Computed values

Task: estimate the DFT (r2SCAN) result for amorphous tantalum niobium bismuth oxide (Ta$_{0.56}$Nb$_{0.3}$Bi$_{0.14}$O$_{2.36}$) (remark: a learned potential made the glass).
Answer: static dielectric constant 20.1

Q: What does r2SCAN with HSE06's shift give for amorphous Hf88Si12 oxynitride with 50% N (remark: a learned potential made the glass)?
A: The computed E$_{g}$ (Tauc) is 3.29 eV and the index of refraction (n) for 633 nm light is 2.424.

Task: estimate the r2SCAN+rVV10 result for amorphous Ge-Te-Se-Si (27 at.% Te, 24 at.% Se and 6 at.% Si, balance Ge) (remark: a learned potential made the glass).
Answer: dens. 4.942 g/cm^3, elastic modulus (E) 27.3 GPa, mean coordination number ⟨r⟩ 2.99, average bond length 2.569 Å and ΔE$_{f}$ -0.0390 eV atom⁻¹

Q: What does DFT (r2SCAN) give for amorphous Si$_{29}$B$_{9.4}$Mg$_{4.3}$O$_{18.9}$N$_{38.4}$ (remark: a learned potential made the glass)?
A: The static dielectric constant is 7.49.

Task: estimate the r2SCAN with HSE06's shift result for amorphous As-Te-Sb-Ge (30 at.% Te, 20 at.% Sb and 15 at.% Ge, balance As) (remark: a learned potential made the glass).
Answer: index of refraction (n) for 1550 nm light 4.685

Q: What does r2SCAN with HSE06's shift give for amorphous Si79Mg21 oxynitride with 43% N (remark: a learned potential made the glass)?
A: The computed E$_{g}$ (Tauc) is 5.15 eV and the index of refraction (n) for 633 nm light is 1.777.

Q: What does a learned potential give for amorphous GeS$_{3}$?
A: The dens. is 2.263 g/cm^3, the number of atoms per unit volume is 32.29 atoms/nm³ and the average coordination is 2.505.

Q: What does r2SCAN with HSE06's shift give for amorphous As-Te-Sn (41 at.% Te and 9 at.% Sn, balance As) (remark: a learned potential made the glass)?
A: The index of refraction (n) for 1550 nm light is 4.539.